DFT results

Task: estimate the DFT-HSE06 result for orthorhombic HfCuLiSe2S in Cmcm, #63.
Answer: computed E_gap 1.26 eV

Task: estimate the PBEsol with the coupling to phonons result for tetragonal ZrTe4 (zirconium telluride) in P4/mcc, #124.
Answer: linear specific heat coefficient 4.65 mJ/(mol K²)

Task: estimate the a calculation of effective masses (r2SCAN on HSE06's structure, without spin-orbit coupling) result for trigonal Ti2PoO6 in P-31m, #162.
Answer: averaged hole mass from the r2SCAN meta-GGA 0.50 m0, electron DOS mass 2.63 m0, electron effective mass in the lightest direction 0.52 m0, largest principal value of the conduction-band effective mass tensor 1.14 m0, CB to CB+1 separation ΔE at the CBM k-point 0.85 eV and m*_DOS,h 0.49 m0

Q: What does r2SCAN+rVV10 give for V2O5 in C2/m?
A: The static dielectric constant κ is 17.5.
Experimentally, V2O5 (Pmmn) has a static permittivity of 13.84.